DFT results

compound; space group; system; functional; remark; calculated electronic band gap [eV]; experimental value
tetragonal Lu2WO6; P4_2/mnm; -; r2SCANh; -; 3.97; -
cubic Sr2Pa2O7; Fd-3m; -; DFT-HSE06; -; 2.94; -
triclinic Cs24Sn7Sb2Te23; P1; -; HSEsol; -; 0.54; -
(SF6)(F2); C2/m; -; DD-r2SCANH; -; 12.25; -
Co8OsO4(SO4)7; Cmm2; -; r2SCAN+U; -; 1.60; -
rock-salt YN; Fm-3m; -; DFT-HSE06; -; 1.10; band gap = 1.5 eV
orthorhombic CaSn2O4; Imma; -; DFT-HSE06; -; 2.37; -
rhombohedral Nb12WC13; R-3; -; DFT-r2SCAN; -; 0.00; -
orthorhombic dipotassium trithionate; Pnma; -; DFT-HSE06; -; 5.07; -
NiTiF8; P21212; no spin; r2SCAN+rVV10; -; 1.44; -
Sr4Bi2Te; I-42d; -; DFT-HSE06; -; 1.53; -
monoclinic Cu2GaAlSe2S2; C2; -; DD-r2SCANH with spin-orbit coupling; -; 2.30; -
tetragonal Cs16Ag8Bi7IrBr48; I4/m; -; HSEsol; -; 2.11; -
hexagonal Ca23PtSb8(BO3)8; P-6m2; -; r2SCANh; -; 0.75; -
rhombohedral Li3Ta5V3Fe3Co5Si8; R3m; -; DFT-r2SCAN; -; 0.80; -
orthorhombic GdMgAlO4; Pmc2_1; -; DFT-HSE06; -; 4.52; -
orthorhombic Ca2Be(SO4)F4; Amm2; -; r2SCAN+rVV10; -; 6.98; -
rhombohedral CuIn2Al2F15; R-3c; -; r2SCAN+rVV10; -; 2.16; -
tetragonal BaGa2Te4; I422; -; DFT-HSE06; -; 1.13; -
monoclinic LiCa3ErO5; P2_1; -; DFT-HSE06; 4f levels left out; 5.52; -
Hf2N2Po; C2/c; start: r²SCAN; GW (G₀W₀@r2SCAN); -; 1.78; -
hexagonal carborundum; P6_3mc; -; DFT-HSE06; -; 3.31; SiC (4H, P63mc): band gap = 3.27 eV (indirect)
Ag4Zn7Al4SnTe16; P-4; -; HSEsol; -; 0.55; -
rhombohedral CaMg3AlO4N; R3m; -; DFT-HSE06; -; 4.06; -